Calculated properties

1. zinc-blende BP (F-43m), H on P's site, charge +2, H relaxed off the site: HSE06 (remark: from a small supercell, whose images affect the defect strongly) minimum hydrogen–boron separation within the combined coordination environment of H and its starting site 1.25 angstrom, H–B stretching force constant for the nearest B among the neighbors of H and of its initial site 14.1 eV/Å², d(H–B) for the 2nd–4th closest B neighboring H or its starting site 2.63 angstrom, longitudinal spring constant between hydrogen and its 2nd through 4th nearest boron atoms among the neighbors of its relaxed and initial positions -0.5 eV/Å²